Calculated properties

GGA-PBEsol predicts that BiCsMo$_2$O$_8$ (P$\bar{3}$m1, No. 164) has a C33 of 24.51 GPa, a C44 of 8.94 GPa, a ν$_{VRH}$ of 0.307, a longitudinal wave velocity of the polycrystalline aggregate of 2.933 km/s, a v$_t$ (polycrystal) of 1.547 km/s and a Debye temperature from elastic constants of 184.3 K.
RPBE+D3 predicts that AlN has a C33 of 366.8 GPa and a C44 of 111.2 GPa. In the lab, AlN (P63mc) shows a C33 of 395 GPa (hexagonal, single crystal, 298 K) and a C44 of 118 GPa (hexagonal, single crystal, 298 K).
GGA-PBEsol gives Mo$_3$N$_4$W (P6$_3$mc, No. 186) a C33 of 800.2 GPa, a C44 of 300.7 GPa, a ν$_{VRH}$ of 0.247, a longitudinal wave velocity of the polycrystalline aggregate of 7.820 km/s, a v$_t$ (polycrystal) of 4.533 km/s and a Debye temperature from elastic constants of 698.7 K.
GGA-PBEsol gives BAl2N3 (P3m1) a C33 of 583.9 GPa, a C44 of 106.8 GPa, a ν$_{VRH}$ of 0.292, a theoretical Vickers hardness (H$_v$, empirical model) of 16.87 GPa, a longitudinal wave velocity of the polycrystalline aggregate of 10.75 km/s and a v$_t$ (polycrystal) of 5.827 km/s.
GGA-PBE gives AgScF4 (R-3m) a C33 of 107.5 GPa and a C44 of 29.58 GPa.
GGA-PBEsol predicts that AsB$_2$Sb (P$\bar{4}$m2, No. 115) has a C33 of 230.3 GPa, a C44 of 119.1 GPa, a ν$_{VRH}$ of 0.170, a theoretical Vickers hardness (H$_v$, empirical model) of 15.33 GPa, a longitudinal wave velocity of the polycrystalline aggregate of 6.657 km/s and a v$_t$ (polycrystal) of 4.196 km/s.
GGA-PBEsol gives InO$_3$Sc (R32, No. 155) a C33 of 223.4 GPa, a C44 of 67.20 GPa, a ν$_{VRH}$ of 0.326, a longitudinal wave velocity of the polycrystalline aggregate of 6.819 km/s, a v$_t$ (polycrystal) of 3.468 km/s and a Debye temperature from elastic constants of 501.2 K.
GGA-PBE predicts that AlO$_6$Sc$_3$ (R3, No. 146) has a C33 of 258.4 GPa, a C44 of 89.52 GPa, a ν$_{VRH}$ of 0.291, a longitudinal wave velocity of the polycrystalline aggregate of 8.781 km/s, a v$_t$ (polycrystal) of 4.771 km/s and a Debye temperature from elastic constants of 711.0 K.